Calculated properties

At the r2SCAN + T-matrix and Boltzmann transport level, a B atom occupying a C lattice site in 4H-SiC (P6_3mc) (4H structure, k site of the C sublattice, charge-neutral, 1 unpaired spin, 1E20 defects/cm3, mean over crystal directions) (remark: this method missed its lab check; leaves out scattering by the defect's spin or reorientation; rough, as its electronic state depends on the k-points; the force constants are rough) shows a phonon thermal conductivity k_ph at 300 K for a Casimir length of 20 nm of 25.9 W/m·K, a phonon thermal conductivity k_ph at 300 K for a Casimir length of 100 nm of 57.1 W/m·K and a phonon thermal conductivity k_ph at 300 K for a Casimir length of 1000 nm of 107 W/m·K.